- Yb-substituted Pbca HfO2 (antipolar orthorhombic), Yb/(all cations) = 12.5%, compensating O vacancy site fraction = 3.12%, stress-free, Hf28Yb4O62 SQS supercell, one configuration: PBEsol (remark: not checked against measurements) total energy relative to the ferroelectric orthorhombic phase (Pca21) -3.6 meV per formula unit
- a-InGaZnO4 at a low density of 5.24 g/cm³, In atom (with a share of the trapped electrons; neighbours O at 2.09, 2.19, 2.21 and 2.57 Å; nearest metal In at 2.74 Å; 1.56 Å from the defect) at an O vacancy holding one H (charge -1; as H on metal; the missing O was bonded to 2 In and 1 Ga; nearest metals In at 1.6 Å, In at 2.0 Å, In at 2.9 Å, In at 3.5 Å and Ga at 3.5 Å): HSE06 on r²SCAN geometries (remark: such values missed their lab check, which had only other elements; a learned potential made the glass; metals trap two of the electrons, and in HSE06 such forms are almost never as stable as charge +1) QCC C_Q for In-115 -374 MHz, quadrupole asymmetry parameter η 0.09
- cubic BAs in F-43m, #216, O incorporated on the As sublattice (OAs), charge state +1, off-center O, free-carrier scattering neglected: PBEsol (partly with r²SCAN force constants) + T-matrix and Boltzmann transport (remark: the same calculation in r2SCAN missed its lab check on dopants that give free carriers; from a small supercell, whose images affect the defect strongly) κ_lat(300 K) at a defect concentration of 1×10¹⁷ cm⁻³ 1210 W/m·K, lattice thermal conductivity κ_L (300 K, 1e18 defects/cm³) 945 W/m·K, 300 K lattice thermal conductivity at a defect density of 1E19 cm-3 349 W/m·K, 300 K lattice thermal conductivity at a defect density of 1E20 cm-3 94.9 W/m·K
- single Ir adatom at an A-type step on Ir(111) with Ta in every other edge site: transition-state theory on PBEsol with r²SCAN+rVV10's prefactor (remark: the same calculation in r2SCAN+rVV10 missed its lab check on barriers; the added element's arrangement is assumed) single-path hop rate of a step-attached adatom along the step foot at 25 °C 2.9e-11 s⁻¹, single-path hop rate of a step-attached adatom along the step foot at 100 °C 1.3e-06 s⁻¹, single-path hop rate of a step-attached adatom along the step foot at 250 °C 0.26 s⁻¹, single-path hop rate of a step-attached adatom along the step foot at 400 °C 230 s⁻¹
- [RuO3(OH)(H2O)] in aqueous solution, trigonal bipyramidal, doublet: B3LYP-D4/C-PCM with no outer waters O-H bond distance (most positive H) 0.973 Å, ZPVE 124.7 kJ mol⁻¹, coordination number of Ru 5
- reactant complex of the gas-phase reaction HF + Si(OH)3(Si(OH)3) → SiH(OH)3 + SiF(OH)3, singlet; second reactant: a molecular model of an oxygen vacancy, which is an Si-Si bond; surface modeled: silica: PW6B95-D3(BJ)//ωB97X-D3(BJ) (remark: not checked against measurements) 298 K enthalpy referenced to the isolated reactants -44.8 kJ mol⁻¹
- anation of [Y(H2O)8]³⁺ by NO3⁻ in aqueous medium to yield [Y(NO3)(H2O)7]²⁺ and H2O, ligand, in any protonation state: nitrate: LC-ωPBE-D3(BJ)/SMD//B3LYP-D4 with no outer waters (remark: the same calculation in ωB97M-V/SMD missed its lab check; the method's mean absolute error on like measurements is 8.8 log units) log10 of the complex formation constant at 25 °C 0.7
- anatase-phase TiO2 with 2 Y substituted for Ti and 2 Li inserted interstitially in a cell of 8 formula units, lowest-energy configuration found, relaxed to zero stress, space group P-1, parent anatase axes with a ≤ b: PBEsol on r²SCAN+rVV10 geometries (remark: this method missed its lab check; the anatase cell is partly reconstructed) ε_∞ along a 5.85, bb component of the electronic dielectric tensor 5.48, optical permittivity ε_∞ along c 5.23
- the gas-phase reaction Hf(CH3O)3Cp + B(OH)(OSiH3)2 → Hf(OB(OSiH3)2)(CH3O)2Cp + CH3OH, second reactant: a molecular model of boron's hydroxyl; surface modeled: silica: r²SCAN-D4//ωB97X-D3(BJ) (remark: not checked against measurements) enthalpy change of the reaction at 298 K -11.0 kJ mol⁻¹
- 2H-MoS2 in P63/mmc, Zn on Mo's site: HSE06 (remark: a further charge may be stable) most positive stable charge state 0.00 e
- Hf0.5Zr0.5O2:Ba (3.12 cat%) in the monoclinic P21/c phase with compensating V_O on 1.56% of sites, polar-phase (001) in-plane lattice, ε_∥ = -2%, this phase in its lowest-energy epitaxial orientation, single quasirandom Zr16Hf15BaO63 supercell: PBEsol (remark: not checked against measurements) theoretical E_gap (counting any defect levels) 3.73 eV
- the reaction Si2Cl6* → 2 SiCl3* on Si-terminated NbSi2(10-12): rev-vdW-DF2 (remark: not checked against measurements) reaction energy with each species adsorbed separately -1.34 eV
- BuPO3H2 adsorbed on hydroxylated anatase TiO2(001), with 4.7 terminal OH per nm², non-dissociative adsorption, θ = 0.78 nm⁻²: HSE06-D3//r²SCAN+rVV10 (remark: not checked against measurements; the real surface's reconstruction is left out) E_ad (negative values indicate attraction to the surface) -1.81 eV
- cubic Sc2O3 in Ia-3, interstitial Cr: r2SCAN net atomic charge of Cr from Bader analysis, defect charge state +5 2.08 e, net atomic charge of Cr from Bader analysis, defect charge state +4 1.94 e, net atomic charge of Cr from Bader analysis, defect charge state +3 1.70 e, net atomic charge of Cr from Bader analysis, defect charge state +2 1.38 e, net atomic charge of Cr from Bader analysis, defect charge state +1 1.07 e, net atomic charge of Cr from Bader analysis, defect charge state 0 0.74 e
- Ta2N in P-3m1, #164, randomly distributed N vacancies, concentration 9% on the nitrogen sublattice, 3.0 per 100 sites overall, frozen ions, orientationally averaged: PBEsol + Kubo-Greenwood (remark: not checked against measurements; over 15% unsure, as the sampled cells differ) residual (zero-temperature) resistivity 49.7 uOhm cm, ratio of residual resistivity ρ_0 to defect content 16 μΩ cm per % of sites
- amorphous In-Ga-Zn oxide (In:Ga:Zn = 2:1:2), Zn atom (neighbours O at 1.89, 1.91, 1.94 and 2.01 Å; nearest metal Ga at 2.86 Å; 3.48 Å from the defect) at an O vacancy (charge +2; the missing O was bonded to 1 In and 3 Zn; nearest metals Zn at 1.8 Å, Zn at 2.7 Å, In at 3.1 Å, Zn at 3.5 Å and Ga at 3.6 Å): r2SCAN (remark: such values missed their lab check; a learned potential made the glass; includes a lasting rearrangement of the glass) C_Q (e²qQ/h) of ⁶⁷Zn 20.2 MHz, quadrupole asymmetry parameter η 0.27
- gas-phase dissociation AlCl3(NHMe2)⁺ (in loosely held pieces) → AlCl3⁺ + HNMe2: ωB97M-V//ωB97X-D3(BJ) (remark: not checked against measurements) fragmentation energy at 0 K 3.60 eV
- Si0.5Ge0.5(100)-(2×1), with one H on each dimer atom, Cl atom (in Cl3Hf; bonded to Hf; one of 3 alike) of the adsorbed product of the step Si-H* + HfCl4 → Si-HfCl3* + HCl, coverage 0.82 per nm²: PBEsol ΔSCF on r²SCAN+rVV10 geometries (remark: its lab check passed, but had no case like this; one random arrangement of the alloy; the product may have lower forms) Cl 2p3/2 BE (vs. E_vac of the adsorbate-free surface, one-point calibration to experiment) 204.28 eV
- pristine Ru(0001) slab, band of the symmetric C-H stretch of CH3 bonded to Si (one mode per cell) at the reacting site before the step Cl* + SiMe3* → SiMe3Cl (earlier: SiMe3Cl dissociates at its bond to Cl), cell area 1.0 nm²: rev-vdW-DF2 (remark: not checked against measurements) IR band intensity per simulation cell (electric field along the surface normal) 10 km/mol
- amorphous In-Ga-Zn oxide (In:Ga:Zn = 3:1:2), O atom (bonded to 3 In and 1 Zn; 3.61 Å from the defect) at an O vacancy holding one H (charge +1; as H on metal; the missing O was bonded to 2 In and 2 Zn; nearest metals Zn at 1.9 Å, In at 2.1 Å, In at 2.9 Å, Zn at 3.1 Å and Ga at 3.1 Å): LAK on r²SCAN geometries (remark: such values missed their lab check; a learned potential made the glass) ¹⁷O quadrupole coupling C_Q (eQV_zz/h) -1.89 MHz
- non-polar orthorhombic (Pbcn) Hf0.5Zr0.5O2 with Gd on 3.12% of the cation sites and Ta on 3.12% of the cation sites, stress-free, one quasi-random Hf15Zr15GdTaO64 cell: HSE06 on r²SCAN+rVV10 geometries (remark: not checked against measurements) total energy relative to the ferroelectric orthorhombic phase (Pca21) 14.7 meV per formula unit
- CF2C(O)CC(CF)O* fragmentation step giving CF2C(O)CCO* + CF* on an Cu(111) slab: harmonic transition-state theory on r²SCAN+rVV10//rev-vdW-DF2 (remark: the same calculation in rev-vdW-DF2 missed its lab check on barriers) log10 k_fwd (s⁻¹) at 200 °C 4.5, log10 k_fwd (s⁻¹) at 300 °C 6.0, log10 k_fwd (s⁻¹) at 400 °C 7.0, log10(k_rev/s⁻¹) at 300 °C, per site at unit coverages 5.0
- GaAl7N8 in Cm, Cr on Ga's site, an ordered alloy: DD-RSH-CAM (remark: a charge may not be stable; this method missed its lab check) q_min (lowest stable charge state) -2 e
- wurtzite AlN in P63mc, interstitial Li: DD-RSH-CAM (remark: a lower state may be missing; a further charge may be stable; this method missed its lab check) most positive stable charge state 1 e, q_min (lowest stable charge state) 0.00 e